First-principles data

compound, space group, functional, electron effective mass [m_e]
C12H20N2O5, P-1, r²SCAN+rVV10, 4.60
SnAuTlS3, No. 11, r²SCAN+rVV10, 0.60
CrFrF4, No. 189, r²SCAN+U, 1.70
orthorhombic AlLuO3, -, r2SCAN, 0.78
MoPbCsF6, No. 74, r²SCAN+U, 0.91
GaPt2Zr2Sb, No. 122, r2SCAN, 1.00
GaIn2Cu3Se6, No. 5, r2SCAN, 0.05
Pr4O3Br4, Pmm2, r2SCAN, 1.10
C5H10N2O8Zn, No. 2, r²SCAN+rVV10, 5.30
ZnNaCsS2, No. 15, r²SCAN+rVV10, 0.29
ordered Cs0.5Na0.5AcO2, No. 63, r2SCAN, 0.65
PtPbO4, No. 12, r²SCAN+rVV10, 0.91
Ta3MoP6O24, No. 146, r²SCAN+U, 6.30
SrTcCl6, R-3, r²SCAN+rVV10, 6.00
FeCaB14, No. 74, r2SCAN, 0.47
Bi3Ca6P, No. 14, r²SCAN+rVV10, 0.19
TiRb2Cl4, No. 139, r²SCAN+U+rVV10, 4.60
C28H30MnN4O8, P-1, r²SCAN+rVV10, 3.60
AuKCl4, No. 14, r²SCAN+rVV10, 1.10
Sn2Sr5As6, No. 55, r²SCAN+rVV10, 0.18
K2CdBrCl3, Immm, r²SCAN+rVV10, 0.51
Zr2BaO5, No. 12, r2SCAN, 1.30
Np2Na2RbO7, No. 139, r2SCAN, 2.80
GaC5NH5I3, No. 2, r²SCAN+rVV10, 9.10